DFT results

formula	symmetry	system	functional	remark	result
monoclinic Ga₂O₃	-	Be–C complex (Be(Ga)–C(O)), charge +3, at a 6-fold site of Ga and a 4-fold site of O, C1 but nearly Cs symmetry, local vibrational mode: the 3rd highest of 3, mainly a stretch of O-Be	r2SCAN	-	fractional contribution of the defect's beryllium atom to the kinetic energy of the mode 0.63; fractional contribution to the kinetic energy of the mode from one oxygen atom located 1.56 Å from the defect beryllium 0.28
diamond-cubic Ge	-	B–Sn complex (B(Ge)–Sn(Ge)), at the measured lattice, charge -1, C3v symmetry, local vibrational mode: the 2nd highest of 2, mainly a stretch of Sn-B	r2SCAN	-	fractional contribution of the defect's boron atom to the kinetic energy of the mode 0.95; kinetic energy fraction of the mode localized on a Sn neighbor at 2.30 Å from the defect B 0.03; displacement angle θ relative to ⟨111⟩ (defect B) 0 degrees
diamond cubic Si	Fd3̄m	C–Ni complex (C(Si)–Niᵢ), charge 0, Cs symmetry, local vibrational mode: the 3rd highest of 3 found about its light atoms	r2SCAN	further local modes may be missing	fractional contribution of the defect's carbon atom to the kinetic energy of the mode 0.79; kinetic energy fraction of the mode localized on a Si neighbor at 2.02 Å from the defect C 0.08; fraction of the mode's kinetic energy on a Si atom 2.00 Å from the defect's C atom (largest fraction among 3 such atoms) 0.04; fraction of the mode's kinetic energy on a Si atom 2.00 Å from the defect's C atom (2nd largest fraction among 3 such atoms) 0.03; 3rd highest kinetic energy distribution (KED) fraction among the 3 silicon atoms 2.00 Å from the defect's carbon 0.03; displacement angle θ relative to ⟨111⟩ (defect C) 12 degrees
α-quartz SiO₂	-	Al–C complex (Al(Si)–C(Si)), charge 0, C1 symmetry, local vibrational mode: the highest of 2, mainly a stretch of O-C	r2SCAN	-	fractional contribution of the defect's carbon atom to the kinetic energy of the mode 0.67; fractional contribution to the kinetic energy of the mode from one oxygen atom located 1.24 Å from the defect carbon 0.30; vibration angle of the defect's C atom with respect to the c-axis 47 degrees
HfZrO4	Pc	C on O's site next to Mg on Hf's site, polar orthorhombic phase, Hf and Zr in alternate (001) planes, charge +2, at a 3-fold site of O, C1 symmetry, local vibrational mode: the 3rd highest of 3	r2SCAN	may lie within the host's longitudinal optical band	fractional contribution to the kinetic energy of the mode from one oxygen atom located 1.30 Å from the defect carbon 0.42; fractional contribution to the kinetic energy of the mode from one oxygen atom located 1.32 Å from the defect carbon 0.40; fractional contribution of the defect's carbon atom to the kinetic energy of the mode 0.16
m-HfO₂	-	Sn–N complex (Sn(Hf)–Nᵢ), charge +3, C1 symmetry, local vibrational mode: the highest of 2	r2SCAN	the structure may be metastable in r2SCAN	fractional contribution of the defect's nitrogen atom to the kinetic energy of the mode 0.72; fractional contribution to the kinetic energy of the mode from one oxygen atom located 1.39 Å from the defect nitrogen 0.12; proportion of the vibrational mode's kinetic energy carried by an O neighbour 1.43 Å away from the N of the defect (greater share of 2 such neighbours) 0.08; KE(O)/KE(mode) for O at 1.43 Å from defect N (lower ratio of 2 such atoms) 0.07
cuprite (Cu₂O)	-	Na–H complex (Na(Cu)–Hᵢ), charge 0, C1 but nearly Cs symmetry, local vibrational mode: the 3rd highest of 3	r2SCAN	-	fractional contribution of the defect's hydrogen atom to the kinetic energy of the mode 0.92; displacement angle θ relative to ⟨110⟩ (defect H) 5 degrees
bixbyite In₂O₃	-	Zn–H complex (Zn(In)–Hᵢ), charge 0, C1 symmetry, local vibrational mode: the 3rd highest of 3, a bend or wag of H across its bond to O	r2SCAN	-	fractional contribution of the defect's hydrogen atom to the kinetic energy of the mode 0.96; fractional contribution to the kinetic energy of the mode from one oxygen atom located 1.01 Å from the defect hydrogen 0.03; displacement angle θ relative to ⟨110⟩ (defect H) 3 degrees
wurtzite GaN	-	P-on-Ga substitution (P(Ga)), charge +2, C3v symmetry, local vibrational mode: the 4th highest of 5, 2-fold degenerate, in a phonon gap	r2SCAN	-	fractional contribution of the defect's phosphorus atom to the kinetic energy of the mode 0.29; proportion of the vibrational mode's kinetic energy carried by an N neighbour 1.69 Å away from the P of the defect (greater share of 2 such neighbours) 0.10; proportion of the vibrational mode's kinetic energy carried by an N neighbour 1.70 Å away from the P of the defect (greater share of 2 such neighbours) 0.09; KE(N)/KE(mode) for N at 1.69 Å from defect P (lower ratio of 2 such atoms) 0.09; KE(N)/KE(mode) for N at 1.70 Å from defect P (lower ratio of 2 such atoms) 0.07
hafnon (HfSiO₄)	-	N–H complex (N(O)–Hᵢ), charge +2, C1 symmetry, local vibrational mode: the 4th highest of 4, in a phonon gap	r2SCAN	-	fractional contribution of the defect's nitrogen atom to the kinetic energy of the mode 0.44; fractional contribution to the kinetic energy of the mode from one oxygen atom located 1.51 Å from the defect nitrogen 0.37; kinetic energy fraction of the mode localized on a Si neighbor at 1.83 Å from the defect N 0.04; fractional contribution of the defect's hydrogen atom to the kinetic energy of the mode 0.03; vibration angle of the defect's N atom with respect to the c-axis 18 degrees
InGaZnO4	P2/m	Si on Ga's site next to a vacancy of In, Ga and Zn ordered in rows, charge -2, C1 symmetry, local vibrational mode: the highest of 4, mainly a stretch of O-Si	r2SCAN	-	fractional contribution to the kinetic energy of the mode from one oxygen atom located 1.63 Å from the defect silicon 0.67; fractional contribution of the defect's silicon atom to the kinetic energy of the mode 0.29
2H-WSe₂	-	P–vacancy complex (P(Se)–V(Se)), 2H polytype, at the measured lattice, charge 0, C3v symmetry, local vibrational mode: the 2nd highest of 2, 2-fold degenerate	r2SCAN	-	fractional contribution of the defect's phosphorus atom to the kinetic energy of the mode 0.89; fraction of the mode's kinetic energy on a W atom 2.35 Å from the defect's P atom (largest fraction among 3 such atoms) 0.04; fraction of the mode's kinetic energy on a W atom 2.35 Å from the defect's P atom (2nd largest fraction among 3 such atoms) 0.04; 3rd highest kinetic energy distribution (KED) fraction among the 3 tungsten atoms 2.35 Å from the defect's phosphorus 0.03
4H-SiC	P63mc	interstitial C next to interstitial H, 4H polytype, charge -1, C1 symmetry, local vibrational mode: the 3rd highest of 7 found about its light atoms, an asymmetric C-C-Si stretch	r2SCAN	further local modes may be missing	fractional contribution of the defect's carbon atom to the kinetic energy of the mode 0.56; fraction of the mode's kinetic energy on one C atom 1.46 Å from the defect C atom 0.38; kinetic energy fraction of the mode localized on a Si neighbor at 1.73 Å from the defect C 0.03; vibration angle of the defect's C atom with respect to the c-axis 75 degrees
rutile GeO₂	P4₂/mnm	H in an interstitial position (Hᵢ), charge +1, Cs symmetry, local vibrational mode: the highest of 4, mainly a stretch of O-H	r2SCAN	-	fractional contribution of the defect's hydrogen atom to the kinetic energy of the mode 0.94; fractional contribution to the kinetic energy of the mode from one oxygen atom located 0.99 Å from the defect hydrogen 0.06; vibration angle of the defect's H atom with respect to the c-axis 90 degrees
2H-AlN	-	native Al interstitial (Alᵢ), charge +1, Cs symmetry, local vibrational mode: the only one, mostly of atoms other than the defect's Al	r2SCAN	may lie within the host's longitudinal optical band	fractional contribution to the kinetic energy of the mode from one nitrogen atom located 1.82 Å from the defect aluminum 0.51; fractional contribution of the defect's aluminum atom to the kinetic energy of the mode 0.07
monoclinic ZrO₂	P2₁/c	Si–H complex (Si(Zr)–Hᵢ), charge +1, C1 symmetry, local vibrational mode: the 6th highest of 6, a bend or wag of H across its bond to O	r2SCAN	may lie within the host's longitudinal optical band	fractional contribution of the defect's hydrogen atom to the kinetic energy of the mode 0.81; fractional contribution to the kinetic energy of the mode from one oxygen atom located 0.99 Å from the defect hydrogen 0.10